Relaxed structures from a DFT study of these cases:
- (tert-butylimido)tris(dimethylamido)tantalum adsorbed on a full inhibitor layer of butanethiol (bound by BuSH → C4H9S* + ½ H2; 6.1 per nm²) on bare Cu(111)
- the reaction Ta(NtBu)(NMe2)3 → Ta(NtBu)(NMe2)2* + NMe2* (Ta(NtBu)(NMe2)3 = (tert-butylimido)tris(dimethylamido)tantalum) at a full inhibitor layer of butanethiol (bound by BuSH → C4H9S* + ½ H2; 6.1 per nm²) on bare Cu(111)
- the reaction [C4H9S]* + Ta(NtBu)(NMe2)3 → NMe2* + [C4H9S]Ta(NtBu)(NMe2)2 (Ta(NtBu)(NMe2)3 = (tert-butylimido)tris(dimethylamido)tantalum) at a full inhibitor layer of butanethiol (bound by BuSH → C4H9S* + ½ H2; 6.1 per nm²) on bare Cu(111)
- the reaction Ta(NtBu)(NMe2)3 → C10H26N4Ta* + H* (by C-H scission; Ta(NtBu)(NMe2)3 = (tert-butylimido)tris(dimethylamido)tantalum) at a full inhibitor layer of butanethiol (bound by BuSH → C4H9S* + ½ H2; 6.1 per nm²) on bare Cu(111)
- (tert-butylimido)tris(dimethylamido)tantalum adsorbed on a full inhibitor layer of butanethiol (bound by BuSH → C4H9S* + ½ H2; 6.1 per nm²), less one molecule per cell, on bare Cu(111)
- the reaction Ta(NtBu)(NMe2)3 → Ta(NtBu)(NMe2)2* + NMe2* (Ta(NtBu)(NMe2)3 = (tert-butylimido)tris(dimethylamido)tantalum) at a full inhibitor layer of butanethiol (bound by BuSH → C4H9S* + ½ H2; 6.1 per nm²), less one molecule per cell, on bare Cu(111)
- the reaction [C4H9S]* + Ta(NtBu)(NMe2)3 → NMe2* + [C4H9S]Ta(NtBu)(NMe2)2* (Ta(NtBu)(NMe2)3 = (tert-butylimido)tris(dimethylamido)tantalum) at a full inhibitor layer of butanethiol (bound by BuSH → C4H9S* + ½ H2; 6.1 per nm²), less one molecule per cell, on bare Cu(111)
- the reaction Ta(NtBu)(NMe2)3 → C10H26N4Ta* + H* (by C-H scission; Ta(NtBu)(NMe2)3 = (tert-butylimido)tris(dimethylamido)tantalum) at a full inhibitor layer of butanethiol (bound by BuSH → C4H9S* + ½ H2; 6.1 per nm²), less one molecule per cell, on bare Cu(111)

They can include metastable forms and reference structures, such as a clean host or a free molecule. Learned potentials proposed many of the starting structures, and made any amorphous part.

A slab (C42Cu108H99N4S8Ta), relaxed in r2SCAN+rVV10 with the first 54 atoms held:
262
Lattice="13.0813 0 0 -6.5407 11.3288 0 0 0 32.5" pbc="T T F"
Cu 2.907 0 6
Cu 7.267 0 6
Cu 11.628 0 6
Cu 0.727 1.259 6
Cu 5.087 1.259 6
Cu 9.448 1.259 6
Cu -1.454 2.518 6
Cu 2.907 2.518 6
Cu 7.267 2.518 6
Cu 0.727 3.776 6
Cu 5.087 3.776 6
Cu 9.448 3.776 6
Cu -1.454 5.035 6
Cu 2.907 5.035 6
Cu 7.267 5.035 6
Cu -3.634 6.294 6
Cu 0.727 6.294 6
Cu 5.087 6.294 6
Cu -1.454 7.553 6
Cu 2.907 7.553 6
Cu 7.267 7.553 6
Cu -3.634 8.811 6
Cu 0.727 8.811 6
Cu 5.087 8.811 6
Cu -5.814 10.07 6
Cu -1.453 10.07 6
Cu 2.907 10.07 6
Cu 1.454 0 8.056
Cu 5.814 0 8.056
Cu 10.174 0 8.056
Cu -0.727 1.259 8.056
Cu 3.634 1.259 8.056
Cu 7.994 1.259 8.056
Cu 1.454 2.518 8.056
Cu 5.814 2.518 8.056
Cu 10.174 2.518 8.056
Cu -0.727 3.776 8.056
Cu 3.634 3.776 8.056
Cu 7.994 3.776 8.056
Cu -2.907 5.035 8.056
Cu 1.454 5.035 8.056
Cu 5.814 5.035 8.056
Cu -0.727 6.294 8.056
Cu 3.634 6.294 8.056
Cu 7.994 6.294 8.056
Cu -2.907 7.553 8.056
Cu 1.454 7.553 8.056
Cu 5.814 7.553 8.056
Cu -5.087 8.811 8.056
Cu -0.727 8.811 8.056
Cu 3.634 8.811 8.056
Cu -2.907 10.07 8.056
Cu 1.454 10.07 8.056
Cu 5.814 10.07 8.056
Cu 2.179 1.243 10.143
Cu 6.536 1.243 10.139
Cu 10.898 1.253 10.135
Cu 0.007 2.527 10.092
Cu 4.363 2.512 10.123
Cu 8.722 2.519 10.111
Cu 2.18 3.748 10.103
Cu 6.512 3.746 10.119
Cu 10.9 3.761 10.1
Cu -0.041 5.046 10.11
Cu 4.315 5.006 10.105
Cu 8.739 5.024 10.094
Cu -2.183 6.317 10.096
Cu 2.141 6.282 10.062
Cu 6.54 6.29 10.075
Cu -0.033 7.529 10.097
Cu 4.368 7.541 10.069
Cu 8.725 7.532 10.096
Cu -2.197 8.784 10.139
Cu 2.172 8.826 10.078
Cu -4.356 10.062 10.099
Cu -0.013 10.066 10.092
Cu 4.372 10.064 10.125
Cu -6.528 11.314 10.104
Cu -2.167 11.29 10.118
Cu 2.19 11.311 10.105
Cu 6.524 8.805 10.153
Cu 2.88 7.521 11.998
Cu -1.427 2.594 12.14
Cu 0.718 3.854 12.139
Cu 7.292 5.017 12.051
Cu -1.488 5.079 12.116
Cu -3.608 6.331 12.132
Cu 5.115 6.254 12.056
Cu -3.655 8.786 12.136
Cu 0.783 8.782 12.06
Cu -3.596 11.243 12.143
Cu 0.736 11.248 12.138
Cu 5.1 1.234 12.154
Cu 9.467 1.239 12.15
Cu 0.74 1.305 12.151
Cu 2.896 2.597 12.174
Cu 7.254 2.572 12.176
Cu 9.458 3.739 12.174
Cu 5.086 3.807 12.232
Cu 2.836 5.089 12.174
Cu 0.669 6.344 12.215
Cu 7.264 7.456 12.155
Cu 5.083 8.755 12.226
Cu -1.43 9.964 12.195
Cu -5.807 10.13 12.16
Cu 2.939 10.052 12.178
Cu 5.105 11.274 12.154
H 1.382 5.064 13.162
S -0.703 8.281 13.642
S 3.563 1.223 13.897
S 7.969 1.263 13.91
S 12.28 1.324 13.919
S 7.894 8.795 13.911
S 10.082 5.075 13.964
Cu 3.916 6.73 14.081
S 3.719 8.898 14.191
S 4.818 4.77 14.348
H 6.951 5.887 14.729
H -1.004 4.113 14.949
H -0.905 5.886 14.868
H 0.758 9.755 14.897
H 7.041 4.135 14.954
C -1.55 5.043 15.13
C 0.264 8.806 15.124
H -3.306 9.667 15.133
H 5.295 2.196 15.244
H 0.979 2.359 15.186
H 9.627 2.407 15.226
C 6.445 5.027 15.177
H 1.051 8.054 15.235
H 5.397 0.429 15.252
H 1.017 0.599 15.319
H 9.796 0.648 15.35
C 4.714 1.276 15.345
H -3.422 7.901 15.27
C -3.989 8.835 15.32
C 0.362 1.473 15.356
C 9.081 1.472 15.379
H 5.177 10.366 15.406
H 5.679 8.683 15.557
C 4.819 9.352 15.604
H -1.265 9.737 16.321
C -0.557 8.905 16.396
H -1.162 8 16.523
C 3.923 1.247 16.638
H 3.225 2.091 16.649
H 7.551 2.301 16.641
H -1.073 2.425 16.646
C -2.06 5.145 16.553
H -2.707 6.025 16.637
C -4.735 8.986 16.634
H -5.277 9.94 16.639
H 3.307 0.339 16.666
H 7.668 0.558 16.697
H 12.011 0.681 16.748
C 8.269 1.473 16.659
C -0.412 1.552 16.659
C 6.244 5.205 16.667
H 7.581 8.206 16.708
H 10.381 4.283 16.77
H 5.635 6.104 16.844
C 4.078 9.232 16.922
H 5.658 4.359 17.048
H 3.543 8.274 16.955
H 3.308 10.01 16.988
H 8.127 6.158 17.08
H 8.16 4.421 17.238
C 7.548 5.304 17.445
H -0.343 6.122 17.404
H -0.287 4.378 17.523
H 0.922 10.021 17.49
C -0.96 5.239 17.603
H 1.097 8.296 17.624
C 0.349 9.095 17.611
H -3.03 9.667 17.747
H 5.597 0.535 17.79
H 1.157 2.494 17.787
H -3.289 7.945 17.839
C -3.812 8.909 17.845
H 1.18 0.747 17.86
H 9.887 0.766 17.89
C 4.816 1.298 17.874
C 0.509 1.614 17.873
C 9.138 1.565 17.91
H 5.344 2.259 17.898
H 9.704 2.504 17.894
H 5.662 10.197 18.026
H 5.7 8.453 18.086
C 5.022 9.313 18.118
H 4.044 5.23 18.351
H 1.745 6.27 18.395
H 2.826 3.993 18.724
C 7.307 5.425 18.941
C -0.39 9.122 18.941
C -1.541 5.318 19.01
H -1.125 9.929 18.976
H -2.177 6.202 19.118
H -0.925 8.184 19.114
H 3.591 0.102 19.209
C 4.044 1.095 19.171
C 8.329 1.475 19.198
C -0.249 1.661 19.193
H 7.581 2.271 19.248
H -0.895 2.54 19.242
H -2.166 4.446 19.223
C 3.544 4.694 19.163
H 6.678 6.29 19.176
C -4.538 9.088 19.171
H -5.059 10.049 19.211
H 7.797 0.52 19.262
H 12.198 0.779 19.317
H 3.231 1.818 19.264
H 6.784 4.541 19.316
H 7.796 8.306 19.321
H 8.241 5.523 19.499
C 1.943 6.397 19.453
C 4.289 9.337 19.451
H 3.645 10.219 19.53
H 3.652 8.454 19.562
H 4.304 4.123 19.704
H -0.757 5.37 19.769
H 0.301 9.272 19.773
H 4.695 1.195 20.045
H 0.436 1.702 20.044
N 2.866 5.638 20.05
H 1.403 7.131 20.034
H -3.841 9.05 20.013
H 8.97 1.56 20.08
H 4.989 9.357 20.29
H 3.075 2.854 21.419
H 2.143 9.347 21.395
H 6.882 4.07 21.494
H 7.236 6.498 21.735
H 5.331 3.369 21.975
Ta 3.474 5.642 22.021
H 0.744 8.554 22.142
H 1.526 2.501 22.181
C 6.059 4.15 22.216
N 5.452 5.469 22.178
C 1.63 9.162 22.34
C 2.548 2.853 22.379
H 5.941 7.489 22.434
C 6.418 6.511 22.468
H 4.327 9.497 22.644
N 2.963 7.181 22.737
H 1.307 10.121 22.754
H 3.039 2.115 23.028
N 2.538 4.176 22.978
H 6.464 3.924 23.212
C 2.563 8.434 23.314
H 6.864 6.375 23.464
C 3.803 9.294 23.58
H 0.727 3.914 24.028
H 3.523 10.248 24.033
C 1.772 4.202 24.207
H 4.486 8.775 24.255
H 0.941 7.558 24.455
H 1.788 5.2 24.639
C 1.827 8.17 24.633
H 2.184 3.497 24.943
H 1.513 9.109 25.095
H 2.481 7.642 25.33

A slab (C42Cu108H99N4S8Ta), relaxed in r2SCAN+rVV10 with the first 54 atoms held:
262
Lattice="13.0813 0 0 -6.5407 11.3288 0 0 0 32.5" pbc="T T F"
Cu 2.907 0 6
Cu 7.267 0 6
Cu 11.628 0 6
Cu 0.727 1.259 6
Cu 5.087 1.259 6
Cu 9.448 1.259 6
Cu -1.454 2.518 6
Cu 2.907 2.518 6
Cu 7.267 2.518 6
Cu 0.727 3.776 6
Cu 5.087 3.776 6
Cu 9.448 3.776 6
Cu -1.454 5.035 6
Cu 2.907 5.035 6
Cu 7.267 5.035 6
Cu -3.634 6.294 6
Cu 0.727 6.294 6
Cu 5.087 6.294 6
Cu -1.454 7.553 6
Cu 2.907 7.553 6
Cu 7.267 7.553 6
Cu -3.634 8.811 6
Cu 0.727 8.811 6
Cu 5.087 8.811 6
Cu -5.814 10.07 6
Cu -1.453 10.07 6
Cu 2.907 10.07 6
Cu 1.454 0 8.056
Cu 5.814 0 8.056
Cu 10.174 0 8.056
Cu -0.727 1.259 8.056
Cu 3.634 1.259 8.056
Cu 7.994 1.259 8.056
Cu 1.454 2.518 8.056
Cu 5.814 2.518 8.056
Cu 10.174 2.518 8.056
Cu -0.727 3.776 8.056
Cu 3.634 3.776 8.056
Cu 7.994 3.776 8.056
Cu -2.907 5.035 8.056
Cu 1.454 5.035 8.056
Cu 5.814 5.035 8.056
Cu -0.727 6.294 8.056
Cu 3.634 6.294 8.056
Cu 7.994 6.294 8.056
Cu -2.907 7.553 8.056
Cu 1.454 7.553 8.056
Cu 5.814 7.553 8.056
Cu -5.087 8.811 8.056
Cu -0.727 8.811 8.056
Cu 3.634 8.811 8.056
Cu -2.907 10.07 8.056
Cu 1.454 10.07 8.056
Cu 5.814 10.07 8.056
Cu 2.153 6.287 10.049
Cu 10.9 1.249 10.139
Cu 2.176 1.255 10.138
Cu 6.543 1.252 10.13
Cu 0.009 2.519 10.091
Cu 4.367 2.527 10.119
Cu 8.73 2.518 10.119
Cu 2.187 3.75 10.096
Cu 6.527 3.758 10.122
Cu 10.902 3.759 10.099
Cu -0.039 5.035 10.09
Cu 4.326 5.018 10.107
Cu 8.744 5.025 10.095
Cu -2.178 6.32 10.089
Cu 6.543 6.308 10.086
Cu -0.029 7.529 10.114
Cu 4.365 7.531 10.072
Cu 8.723 7.535 10.113
Cu -2.177 8.794 10.082
Cu 2.143 8.828 10.113
Cu 6.525 8.81 10.112
Cu -4.361 10.067 10.117
Cu -0.008 10.065 10.092
Cu 4.35 10.065 10.135
Cu -2.174 11.322 10.097
Cu 2.195 11.307 10.117
Cu 6.549 11.3 10.114
Cu 2.873 7.517 12.01
Cu 0.731 1.272 12.148
Cu 5.111 1.276 12.145
Cu -1.424 2.581 12.134
Cu 0.724 3.824 12.13
Cu -1.471 5.08 12.096
Cu 7.312 5.053 12.05
Cu -3.599 6.348 12.139
Cu 0.708 6.293 12.145
Cu 5.122 6.263 12.099
Cu 5.06 8.741 12.133
Cu -3.569 8.791 12.091
Cu -1.464 10.076 12.119
Cu -3.635 11.27 12.143
Cu 0.733 11.255 12.113
Cu 9.468 1.229 12.166
Cu 2.895 2.593 12.18
Cu 7.264 2.591 12.182
Cu 9.471 3.746 12.18
Cu 5.09 3.819 12.213
Cu 2.848 5.073 12.152
Cu 7.304 7.534 12.19
Cu 0.695 8.752 12.15
Cu -5.786 10.055 12.197
Cu 5.097 11.239 12.169
Cu 2.922 10.015 12.254
H 1.4 5.039 13.14
S -1.026 8.466 13.615
S 3.641 1.273 13.9
S 7.977 1.331 13.921
S 12.262 1.292 13.91
S 10.136 5.082 13.954
Cu 4.04 7.106 14.119
S 7.108 8.796 14.08
S 4.929 5.105 14.231
S 3.018 9.003 14.361
H 7.138 4.347 14.742
H -0.798 5.788 14.831
H 7.05 6.117 14.81
H -0.962 4.018 14.855
H -3.822 9.576 14.88
H -3.953 7.809 14.985
H 0.219 10.047 14.955
C -1.466 4.961 15.082
C 6.546 5.193 15.108
H 1.005 0.465 15.247
H 1.006 2.233 15.186
C -4.48 8.75 15.168
C -0.534 9.291 15.188
H 5.562 0.834 15.292
H 9.939 1.299 15.311
C 0.374 1.354 15.33
H 5.1 2.544 15.313
H 9.197 2.899 15.272
H 4.849 10.264 15.311
C 4.72 1.521 15.385
C 8.99 1.832 15.391
H 0.762 7.661 15.622
H -1.426 9.791 15.579
C 3.959 9.796 15.735
H 3.303 10.575 16.132
C 0.013 8.255 16.156
H -0.798 7.576 16.438
H 5.072 8.1 16.39
C -1.933 5.03 16.523
H 3.454 0.301 16.609
H 7.89 0.477 16.633
C -0.387 1.395 16.643
C 6.348 5.114 16.608
C -4.919 8.868 16.616
H 12.047 0.516 16.709
C 3.93 1.288 16.658
C 8.263 1.508 16.683
H 3.114 2.016 16.716
H -1.057 2.262 16.65
H 10.477 4.188 16.724
H -2.538 5.934 16.657
H 7.375 2.143 16.78
H 5.807 4.19 16.845
H 7.421 8.09 16.834
C 4.313 8.778 16.804
H -5.435 9.825 16.761
H 8.334 4.382 16.923
H 5.709 5.942 16.94
H 3.438 8.159 17.036
H 1.266 9.71 17.124
H 8.169 6.094 17.207
H -0.109 5.837 17.328
C 7.67 5.132 17.362
H -3.18 7.852 17.373
C 0.647 8.852 17.413
H -3.064 9.591 17.403
H -0.226 4.1 17.462
C -0.806 5.024 17.548
C -3.752 8.762 17.587
H 10.089 1.114 17.746
H 1.205 0.578 17.841
H 5.686 0.746 17.776
H 1.171 2.326 17.797
H 1.341 8.124 17.842
C 0.529 1.44 17.862
C 4.799 1.372 17.911
C 9.152 1.655 17.916
H 5.719 10.014 17.867
H 5.176 2.395 18.023
H 9.431 2.705 18.051
C 4.836 9.407 18.09
H -1.088 9.973 18.08
H 4.215 4.863 18.312
H 1.894 5.875 18.254
C -0.363 9.26 18.474
H 4.079 10.095 18.491
H 5.916 7.648 18.739
H 3.015 3.667 18.85
C 7.495 4.859 18.848
H -0.922 8.388 18.826
H 7.077 3.86 19.005
C -1.345 5.174 18.965
C -4.19 8.76 19.045
H 8.274 0.058 19.085
H -1.889 6.118 19.074
C 5.188 8.36 19.137
H -2.768 11.218 19.115
C 4.068 0.939 19.176
C 8.494 1.124 19.183
C -0.24 1.464 19.177
H -0.896 2.336 19.23
H -2.046 4.368 19.204
C 3.728 4.426 19.189
H 12.217 0.574 19.284
H 3.155 1.52 19.334
H 6.81 5.575 19.312
C 2.1 6.125 19.288
H 8.279 7.881 19.266
H -4.792 9.644 19.278
H 0.116 9.722 19.34
H 7.548 1.634 19.388
H 8.448 4.908 19.383
H 4.302 7.796 19.438
H -0.543 5.159 19.706
H -3.333 8.749 19.723
H 4.498 3.937 19.791
H 1.546 6.905 19.789
H 0.437 1.502 20.035
N 3.044 5.463 19.958
H 5.626 8.811 20.03
H 4.7 1.052 20.061
H 9.141 1.252 20.054
H 2.52 9.232 20.621
H 7.018 4.044 21.431
H 1.058 8.652 21.438
H 7.465 6.496 21.506
C 1.958 9.258 21.558
H 3.203 2.908 21.653
H 1.657 10.291 21.752
Ta 3.696 5.736 21.897
H 5.474 3.44 22.049
H 4.631 9.638 21.972
N 5.669 5.545 22.067
C 6.238 4.213 22.185
H 6.219 7.561 22.187
C 6.672 6.574 22.262
H 1.635 2.722 22.434
N 3.222 7.372 22.388
C 2.671 3.048 22.601
C 2.813 8.711 22.707
C 4.051 9.596 22.896
N 2.72 4.433 23.036
H 6.686 4.055 23.176
H 7.148 6.482 23.249
H 3.759 10.614 23.166
H 3.123 2.372 23.34
H 4.686 9.195 23.688
H 1.111 8.06 23.878
C 1.991 8.694 24.001
H 0.912 4.372 24.12
C 1.968 4.642 24.256
H 1.66 9.701 24.263
H 2.023 5.686 24.556
H 2.59 8.3 24.824
H 2.361 4.022 25.074

A slab (C32Cu108H72S8), relaxed in r2SCAN+rVV10 with the first 54 atoms held:
220
Lattice="13.0813 0 0 -6.5407 11.3288 0 0 0 27.5" pbc="T T F"
Cu 2.907 0 6
Cu 7.267 0 6
Cu 11.628 0 6
Cu 0.727 1.259 6
Cu 5.087 1.259 6
Cu 9.448 1.259 6
Cu -1.454 2.518 6
Cu 2.907 2.518 6
Cu 7.267 2.518 6
Cu 0.727 3.776 6
Cu 5.087 3.776 6
Cu 9.448 3.776 6
Cu -1.454 5.035 6
Cu 2.907 5.035 6
Cu 7.267 5.035 6
Cu -3.634 6.294 6
Cu 0.727 6.294 6
Cu 5.087 6.294 6
Cu -1.454 7.553 6
Cu 2.907 7.553 6
Cu 7.267 7.553 6
Cu -3.634 8.811 6
Cu 0.727 8.811 6
Cu 5.087 8.811 6
Cu -5.814 10.07 6
Cu -1.453 10.07 6
Cu 2.907 10.07 6
Cu 1.454 0 8.055
Cu 5.814 0 8.055
Cu 10.174 0 8.055
Cu -0.727 1.259 8.055
Cu 3.634 1.259 8.055
Cu 7.994 1.259 8.055
Cu 1.454 2.518 8.055
Cu 5.814 2.518 8.055
Cu 10.174 2.518 8.055
Cu -0.727 3.776 8.055
Cu 3.634 3.776 8.055
Cu 7.994 3.776 8.055
Cu -2.907 5.035 8.055
Cu 1.454 5.035 8.055
Cu 5.814 5.035 8.055
Cu -0.727 6.294 8.055
Cu 3.634 6.294 8.055
Cu 7.994 6.294 8.055
Cu -2.907 7.553 8.055
Cu 1.454 7.553 8.055
Cu 5.814 7.553 8.055
Cu -5.087 8.811 8.055
Cu -0.727 8.811 8.055
Cu 3.634 8.811 8.055
Cu -2.907 10.07 8.055
Cu 1.454 10.07 8.055
Cu 5.814 10.07 8.055
Cu 6.542 1.248 10.129
Cu 10.897 1.247 10.142
Cu 2.174 1.253 10.143
Cu -0.003 2.5 10.073
Cu 4.363 2.526 10.126
Cu 8.729 2.517 10.123
Cu 2.188 3.744 10.102
Cu 6.526 3.753 10.126
Cu 10.898 3.757 10.101
Cu -0.041 5.029 10.091
Cu 4.347 5.016 10.086
Cu 8.742 5.025 10.096
Cu -2.18 6.317 10.09
Cu 2.153 6.283 10.053
Cu 6.542 6.309 10.091
Cu -0.036 7.542 10.097
Cu 4.357 7.528 10.076
Cu 8.723 7.534 10.12
Cu -2.181 8.793 10.085
Cu 2.136 8.82 10.121
Cu 6.523 8.807 10.111
Cu -4.361 10.062 10.122
Cu -0.01 10.061 10.099
Cu 4.346 10.061 10.133
Cu -2.177 11.322 10.097
Cu 2.194 11.304 10.117
Cu 6.547 11.296 10.115
Cu 2.851 7.492 12.026
Cu 0.719 1.265 12.149
Cu 5.11 1.281 12.143
Cu -1.425 2.581 12.137
Cu 0.724 3.815 12.088
Cu -1.449 5.077 12.103
Cu 2.852 5.062 12.102
Cu 7.313 5.052 12.05
Cu -3.588 6.345 12.143
Cu 0.707 6.276 12.094
Cu 5.118 6.259 12.105
Cu 5.051 8.728 12.129
Cu -3.561 8.792 12.111
Cu -1.471 10.09 12.118
Cu -3.646 11.277 12.145
Cu 0.73 11.25 12.114
Cu 9.465 1.225 12.168
Cu 2.871 2.606 12.211
Cu 7.267 2.592 12.184
Cu 5.086 3.818 12.22
Cu 9.477 3.753 12.185
Cu 7.309 7.529 12.191
Cu 0.669 8.741 12.176
Cu -5.788 10.047 12.197
Cu 2.91 10.001 12.246
Cu 5.087 11.22 12.166
S -1.079 8.501 13.637
S 3.666 1.283 13.9
S 7.966 1.322 13.916
S 12.228 1.27 13.896
S 10.14 5.091 13.963
Cu 4.013 7.09 14.127
S 7.041 8.785 14.069
S 4.912 5.097 14.24
S 2.933 8.964 14.333
H -0.753 5.786 14.742
H 7.077 6.065 14.715
H -0.941 4.019 14.807
H 7.095 4.293 14.769
H -3.937 9.612 14.939
C -1.422 4.973 15.037
H 0.149 10.077 15.002
C 6.545 5.186 15.089
H -4.049 7.846 15.087
H 0.97 0.448 15.237
H 0.967 2.216 15.171
H 9.19 2.905 15.249
C -4.596 8.785 15.223
C -0.626 9.337 15.219
C 0.336 1.335 15.318
H 9.911 1.297 15.326
H 5.146 2.602 15.251
H 4.747 10.219 15.326
H 5.514 0.874 15.385
C 4.71 1.611 15.397
C 8.968 1.843 15.388
H -1.522 9.858 15.569
H 0.625 7.691 15.715
C 3.827 9.785 15.721
H 3.169 10.59 16.059
C -0.137 8.298 16.215
C -1.81 5.079 16.498
H -0.969 7.631 16.465
H 4.851 8.076 16.487
C -0.429 1.381 16.627
H -1.098 2.25 16.627
H 3.095 2.298 16.626
C 6.396 5.225 16.597
C -5.104 8.944 16.645
H 7.84 0.53 16.659
H 12.005 0.502 16.696
H 3.353 0.564 16.679
C 3.874 1.53 16.657
C 8.226 1.558 16.679
H -2.378 6.004 16.652
H -5.682 9.873 16.718
H 7.347 2.207 16.755
H 10.589 4.262 16.757
C 4.095 8.791 16.837
H 5.816 4.357 16.929
H 8.344 4.389 16.888
H 5.82 6.11 16.893
H 7.275 8.134 16.876
H 8.309 6.126 16.986
H 3.187 8.209 17.033
H 0.133 5.786 17.111
H 1.223 9.614 17.24
C 7.759 5.226 17.279
H -0.119 4.079 17.38
C -0.61 5.054 17.44
H -3.303 9.793 17.443
C 0.456 8.875 17.501
H -3.376 8.051 17.566
C -3.979 8.962 17.671
H 1.15 0.565 17.841
H 10.026 1.142 17.777
C 0.485 1.435 17.846
H 1.141 2.308 17.77
H 5.583 1.026 17.863
C 4.71 1.683 17.927
C 9.111 1.728 17.912
H -1.129 10.294 17.942
H 5.107 2.702 17.983
H 9.433 2.772 17.998
H 0.979 8.071 18.032
H 5.496 9.983 17.957
C 4.561 9.442 18.134
C -0.573 9.495 18.435
H 3.823 10.19 18.449
C 7.668 5.13 18.794
H -1.299 8.746 18.76
C -1.026 5.345 18.876
H 5.487 7.66 18.943
H -1.484 6.336 18.951
H 8.153 0.233 19.148
H 7.175 4.202 19.096
C -4.487 9.081 19.101
H 3.537 0.346 19.166
C 8.416 1.293 19.194
C 3.929 1.366 19.194
C -0.288 1.49 19.157
H -0.933 2.372 19.192
H -1.765 4.619 19.227
H 7.09 5.958 19.21
C 4.764 8.421 19.245
H -5.103 9.977 19.227
H 12.155 0.612 19.276
H 3.08 2.041 19.316
H 8.658 5.149 19.257
H -0.107 9.918 19.328
H 7.49 1.852 19.353
H 7.978 8.22 19.368
H 3.826 7.909 19.479
H -0.178 5.317 19.563
H -3.665 9.14 19.817
H 0.385 1.533 20.015
H 9.053 1.444 20.068
H 4.558 1.456 20.083
H 5.132 8.886 20.162
